With r²SCAN, we obtain for Al2GeS (I-42d, No. 122) a rms displacement at 298 K (Al, c) of 0.098 Å, a rms displacement at 298 K (Al, perpendicular to c) of 0.099 Å, a rms displacement at 298 K (Ge, c) of 0.093 Å, a rms displacement at 298 K (Ge, perpendicular to c) of 0.094 Å, a rms displacement at 298 K (S, c) of 0.089 Å and a rms displacement at 298 K (S, perpendicular to c) of 0.088 Å.
With r²SCAN, we obtain for TiCuSi (Pnma, No. 62) a rms displacement at 298 K (Ti, a) of 0.064 Å, a rms displacement at 298 K (Ti, b) of 0.068 Å, a rms displacement at 298 K (Ti, c) of 0.068 Å, a rms displacement at 298 K (Cu, a) of 0.081 Å, a rms displacement at 298 K (Cu, b) of 0.074 Å and a rms displacement at 298 K (Cu, c) of 0.069 Å.